| Crystal | Space group | Case | Functional | Remark | Result |
|---|---|---|---|---|---|
| BaSrNCl | R3m | La substituting for Sr, 1 in 7 | hybrid DFT (HSE06) | - | computed largest energy gap near the Fermi level 2.327 eV; computed E_LUMO − E_HOMO 0.000 eV |
| Ga5Al2As7 | Imm2 | - | hybrid DFT (HSE06) | - | computed largest energy gap near the Fermi level 1.730 eV; computed E_LUMO − E_HOMO 1.730 eV |
| Zr3GeO8 | I-42m | Ca substituting for Zr (8-fold site), 1 in 6 | MS1 | - | computed largest energy gap near the Fermi level 4.342 eV; computed E_LUMO − E_HOMO 0.000 eV |
| In3Ga2N5 | I-4m2 | P substituting for N (next to 4 Ga), 1 in 25 | DFT (r2SCAN) | - | computed largest energy gap near the Fermi level 0.359 eV; computed E_LUMO − E_HOMO 0.359 eV |
| GaBP₂ | P3m1, #156 | neutral B-on-Ga antisite (BGa) (site 1 of 2), 32 atoms/cell | DFT (LDA) | - | computed largest energy gap near the Fermi level 0.299 eV; computed E_LUMO − E_HOMO 0.299 eV |
| HgZn2Se3 | P3m1 | Fe substituting for Zn (site 4 of 4), 1 in 12 | hybrid DFT (HSE06) | doubtful | computed largest energy gap near the Fermi level 0.602 eV |
| Cs6Na3Ir3O2Cl16 | P1 | middle pair | r2SCAN+D3(BJ) | doubtful | computed largest energy gap near the Fermi level 0.720 eV |
| strontium scandium niobium oxide Sr₂ScNbO₆ | C2/m, #12 | Cl dopant on an O site (ClO) (5-fold site), 1-in-24 replacement | vdW-DF-C09 | - | computed largest energy gap near the Fermi level 2.906 eV; computed E_LUMO − E_HOMO 0.000 eV |